Simulation summary

| Crystal | Symmetry | Functional | Result |
|---|---|---|---|
| Sc3Cu4Ge2 | P-62m | DFT (r2SCAN) | interband ε2 (3 eV) 12; interband ε2 (5 eV) 10 |
| tetragonal ZnScLa2O | P4/mmm | DFT (r2SCAN) | electrons per atom (filled shells, Zn 3d) 10; band centre from the Fermi level (filled shells, Zn 3d) -6.94 eV; electrons per atom (filled shells, O 2p) 4.8; band centre from the Fermi level (filled shells, O 2p) -5.93 eV |
| orthorhombic K3TbSi3O10H2 | Pnma | DFT (r2SCAN) | formation energy -2.69 eV per atom |
| rhombohedral Bi3O3S | R-3 | DFT (r2SCAN) | mean Bader basin volume (Bi) 23.9 Å³; mean Bader basin volume (O) 13.9 Å³; mean Bader basin volume (S) 27.7 Å³ |
| monoclinic K2H2Po | C2/c | r²SCAN+rVV10 | distance to the next valence band 0.00 eV |
| rhombohedral UOCl | R-3m | r²SCAN+rVV10 | volume 20.9 Å³ per atom |
| orthorhombic PtLaCaSi3 | Fmmm | DFT (r2SCAN) | elastic constant (C44) 39.1 GPa; elastic constant (C55) 76.0 GPa; elastic constant (C66) 51.9 GPa |
| tetragonal Mo4VNb5 | P4/mmm | DFT (r2SCAN) | bulk modulus 196 GPa |
| hexagonal Ni2SrBaO6 | P-6m2 | r²SCAN+U | density 5.78 g/cm³ |
| trigonal MnCaTlCl6 | P-3 | r²SCAN+U+rVV10 | energy above hull 58 meV/atom; density 3.48 g/cm³; formation energy with spin-orbit coupling -1.711 eV/atom |
| Al2Po3 | Imm2 | r²SCAN+rVV10 | electron density of states mass 0.091 m_e; effective density of conduction states at 300 K 6.9e+17 per cm³; distance to the next conduction band 1.06 eV; hole mass 0.52 m_e; hole density of states mass 0.89 m_e; effective density of valence states at 300 K 2.1e+19 per cm³ |
| monoclinic AlZnLa | C2/m | DFT (r2SCAN) | nearest neighbours (Al–Al) 2.64 Å; nearest neighbours (Zn–Al) 2.69 Å; nearest neighbours (La–Zn) 3.14 Å |
| cubic ZnAuGe | F-43m | DFT (r2SCAN) | absorption of a small sphere in water (400 to 700 nm) 12 μm²/μm³; absorption of a small sphere in water (700 to 1350 nm) 6.3 μm²/μm³ |
| monoclinic PtSiP | P21 | DFT (r2SCAN) | cohesive energy with spin-orbit coupling 4.99 eV/atom |
| Mg3CuZn8 | R3m | DFT (r2SCAN) | resistivity times mean free path along worst axis 14.4 ×10⁻¹⁶ Ω m² |
| La2YCoIn | P4/mmm | DFT (r2SCAN) | states at the Fermi level 0.87 per eV per atom |